When C₂₄H₂₂N₂O₄ (P1̄) is calculated with r²SCAN+D3(BJ) (remark: doubtful: two programs disagree under rVV10), the conduction-band effective mass is 2.34 m_0.
When SrPb5Te6 (C2/m) (-1.5% biaxial strain in the (001) plane) is calculated with PBEsol, the conduction-band effective mass is 0.14 m_0.
When Pb2CdS3 (I4/mmm) is calculated with r2SCAN, the conduction-band effective mass is 0.21 m_0.
When ordered GeS₀.₇₅Se₀.₂₅ (Pmm2) is calculated with r²SCAN+rVV10, the conduction-band effective mass is 0.27 m_0.
We ran r²SCAN+D3(BJ)-ATM on C₄H₈N₂O₂Se (P1̄) (+1% (010) biaxial strain) (remark: doubtful) and found that its conduction-band effective mass is 3.63 m_0.
When CaCdPH (P63mc) (+2% biaxial strain in the (0001) plane, other dimensions held) is calculated with HSE06 (remark: doubtful), the conduction-band effective mass is 0.46 m_0.
When MnGe₂SSe₂ (Imm2) is calculated with PBEsol (remark: doubtful: the gap is so narrow that the bands may be inverted), the conduction-band effective mass is 0.16 m_0.
We ran PBEsol on Pb₂HfZrO₆ (P4/mmm) (remark: doubtful) and found that its conduction-band effective mass is 0.26 m_0.
When TlZnI3 (C2/m) is calculated with LDA, the conduction-band effective mass is 0.49 m_0.
We ran MVS on Zn₃InAlSe₆ (R3) (+3% (0001) biaxial strain) and found that its conduction-band effective mass is 0.20 m_0.
When CaCu₂Se₂ (P3̄m1) is calculated with HSE06, the conduction-band effective mass is 0.15 m_0.
When ordered AlAs₀.₇₅Sb₀.₂₅ (P4̄m2) is calculated with r2SCAN (remark: doubtful), the conduction-band effective mass is 0.25 m_0.